Computed values

Q: What does HSE06 (partly with r2SCAN force constants) + T-matrix and Boltzmann transport give for substitutional vanadium on the In site in indium arsenide InAs (charge state 0, 2 unpaired spins, defect concentration 1e20 cm⁻³, at 300 K in the relaxation time approximation) (remark: the same calculation in r2SCAN missed its lab check; leaves out scattering by the defect's spin or reorientation)?
A: The frequency below which phonons carry 50% of the heat is 1.0 THz and the phonon MFP Λ at κ_cum/κ_L = 50% is 430 nm.

Task: estimate the HSE06 (partly with r2SCAN force constants) + T-matrix and Boltzmann transport result for N_Te in zinc telluride ZnTe (-1 charge state, 1 × 10²⁰ defects per cm³, at 300 K within the relaxation time approximation, excluding scattering by free carriers) (remark: the same calculation in r2SCAN missed its lab check on dopants that give free carriers; the defect's scattering is probably a little low).
Answer: frequency below which phonons carry 50% of the heat 0.89 THz and phonon MFP Λ at κ_cum/κ_L = 50% 390 nm

Q: What does r2SCAN + T-matrix and Boltzmann transport give for Fe_Ga in monoclinic Ga2O3 (octahedrally coordinated Ga site, +1 charge state, spin with 2 unpaired electrons, without carrier scattering, 1e20 cm⁻³ defects, at 300 K, single-mode RTA) (remark: this method missed its lab check on dopants that give free carriers; the defect's scattering is probably a little low; leaves out scattering by the defect's spin or reorientation; the change in the bonds probably reaches beyond the atoms calculated)?
A: The frequency below which phonons carry 50% of the heat is 2.2 THz and the phonon MFP Λ at κ_cum/κ_L = 50% is 85 nm.

Q: What does PBEsol (partly with r2SCAN force constants) + T-matrix and Boltzmann transport give for substitutional vanadium on the Mg site in magnesium oxide MgO (charge state +1, 2 unpaired electrons, free-carrier scattering neglected, defect concentration 1 × 10²⁰ cm⁻³, T = 300 K, RTA) (remark: the same calculation in r2SCAN missed its lab check on dopants that give free carriers; the defect's scattering is probably a little low; leaves out scattering by the defect's spin or reorientation; sensitive to a small gap between the defect's levels)?
A: The frequency below which phonons carry 50% of the heat is 6.1 THz and the phonon MFP Λ at κ_cum/κ_L = 50% is 33 nm.

Q: What does HSE06 (partly with r2SCAN force constants) + T-matrix and Boltzmann transport give for Cu on Hf's site in monoclinic HfO2 (P21/c) (charge -2, 1 unpaired electron, Cu relaxed off the site, no free-carrier scattering, 1e20 defects/cm³, 300 K, relaxation-time approximation) (remark: the same calculation in r2SCAN missed its lab check on dopants that give free carriers; the defect's scattering is probably a little low; leaves out scattering by the defect's spin or reorientation; the host's anharmonic force constants fit less well than usual)?
A: The frequency below which phonons carry 50% of the heat is 2.1 THz and the phonon MFP Λ at κ_cum/κ_L = 50% is 35 nm.

Task: estimate the HSE06 (partly with r2SCAN force constants) + T-matrix and Boltzmann transport result for Ag_Zn in zinc indium gallium oxide ZnInGaO4 (R3m, #160) (ordered host, 1×10²⁰ defects per cm³ in charge state +1, at 300 K, within the RTA, excluding free-carrier scattering) (remark: the same calculation in r2SCAN missed its lab check on dopants that give free carriers; the defect's scattering is probably a little low; the real, disordered material conducts heat much less well).
Answer: frequency below which phonons carry 50% of the heat 1.3 THz and phonon MFP Λ at κ_cum/κ_L = 50% 190 nm

Q: What does PBEsol (partly with r2SCAN force constants) + T-matrix and Boltzmann transport give for substitutional vanadium on the Si site in beta-Si3N4 (+1 charge state, 1 × 10²⁰ defects per cm³, at 300 K within the relaxation time approximation, excluding scattering by free carriers) (remark: the same calculation in r2SCAN missed its lab check on dopants that give free carriers; the defect's scattering is probably a little low; this method makes the pure crystal's conductivity far too high)?
A: The frequency below which phonons carry 50% of the heat is 3.7 THz and the phonon MFP Λ at κ_cum/κ_L = 50% is 260 nm.

Q: What does HSE06 (partly with r2SCAN force constants) + T-matrix and Boltzmann transport give for Cl_i in gallium nitride GaN (+1 charge state, 1 × 10²⁰ defects per cm³, at 300 K within the relaxation time approximation, excluding scattering by free carriers) (remark: the same calculation in r2SCAN missed its lab check on dopants that give free carriers; the defect's scattering is probably a little low; rough, as a distortion around the defect is nearly unstable)?
A: The frequency below which phonons carry 50% of the heat is 4.1 THz and the phonon MFP Λ at κ_cum/κ_L = 50% is 78 nm.

Q: What does PBEsol (partly with r2SCAN force constants) + T-matrix and Boltzmann transport give for Be_In in c-In2O3 (C2 In site, charge state +3, Be displaced off the site, carrier scattering excluded, 1×10^20 cm^-3 defects, T = 300 K, relaxation-time approximation) (remark: the same calculation in r2SCAN missed its lab check on dopants that give free carriers; the defect's scattering is probably a little low)?
A: The frequency below which phonons carry 50% of the heat is 1.2 THz and the phonon MFP Λ at κ_cum/κ_L = 50% is 180 nm.

Task: estimate the HSE06 (partly with r2SCAN force constants) + T-matrix and Boltzmann transport result for interstitial Co in diamond cubic Si (Fd-3m) (charge +1, 2 unpaired electrons, no free-carrier scattering, 1e20 defects/cm³, 300 K, relaxation-time approximation) (remark: the same calculation in r2SCAN missed its lab check on dopants that give free carriers; leaves out scattering by the defect's spin or reorientation).
Answer: frequency below which phonons carry 50% of the heat 1.7 THz and phonon MFP Λ at κ_cum/κ_L = 50% 1400 nm

Q: What does r2SCAN + T-matrix and Boltzmann transport give for Mg_i in zinc oxide ZnO (+2 charge state, 1 × 10²⁰ defects per cm³, at 300 K within the relaxation time approximation, excluding scattering by free carriers) (remark: this method missed its lab check on dopants that give free carriers; the defect's scattering is probably a little low; rough, as an atom is too loosely held to be harmonic)?
A: The frequency below which phonons carry 50% of the heat is 1.9 THz and the phonon MFP Λ at κ_cum/κ_L = 50% is 110 nm.

Task: estimate the PBEsol (partly with r2SCAN force constants) + T-matrix and Boltzmann transport result for H_P in zinc-blende BP (q = -1, spin 1/2, with off-center relaxation of H, defects at 1×10²⁶ m⁻³, 300 K, single-mode relaxation-time approximation, phonon-electron scattering omitted) (remark: the same calculation in r2SCAN missed its lab check on dopants that give free carriers; leaves out scattering by the defect's spin or reorientation; from a small supercell, whose images affect the defect strongly).
Answer: frequency below which phonons carry 50% of the heat 2.7 THz and phonon MFP Λ at κ_cum/κ_L = 50% 630 nm